formula, space group, case, method, mean nearest-neighbour (NN) spacing [angstrom], separation of the film's two opposite outermost atomic planes [angstrom], minimum interatomic distance [angstrom]
tetragonal La4Zn2O, "I4/mmm, no. 139", "(0 0 1) facet, 21.8 Å thin film", r2SCAN meta-GGA, 2.673, 19.64, 2.386